First-principles data

Formula & Symmetry & System & Method & ¹³C Fermi contact term a [MHz] & ¹³C anisotropic hyperfine parameter b (A∥ = a + 2b) [MHz] & Voronoi spin population of the atom [electrons] & Atomic s spin population ρ_s (PAW sphere) [electrons] & p-projected spin magnetization within the atom's PAW sphere [electrons] \\
\hline
4H-SiC & P6_3mc & point defect Ni_{i}, 4H polytype, charge +1, spin 1/2, about Cs symmetry, nucleus: C with 4 Si at 1.85 to 2.06 Å and 1 Ni at 1.90 Å, 1.9 Å from the atom with the most spin & DFT-HSE06 & 14.6 & 14.7 & 0.150 & 0.005 & 0.084 \\